{"compound": "Pd4Au3Ga", "space_group": "I4/mmm", "method": "r²SCAN", "density ρ [g/cc]": 14.30, "E_hull (compound itself excluded from the hull) [meV atom⁻¹]": 15, "cohesive energy per atom [eV atom⁻¹]": 3.98, "DOS(EF) [per eV per atom]": 0.16}
{"compound": "Hf2GaN", "space_group": "P63/mmc", "method": "PBEsol", "density ρ [g/cc]": 12.10, "E_hull (compound itself excluded from the hull) [meV atom⁻¹]": 8, "DOS(EF) [per eV per atom]": 0.28}